| Formula | Space group | Theory | Shear elastic modulus [GPa] | Elastic modulus (E) [GPa] |
|---|---|---|---|---|
| monoclinic In5As3S3 | Cm, No. 8 | r2SCAN+rVV10 | 20 | 51 |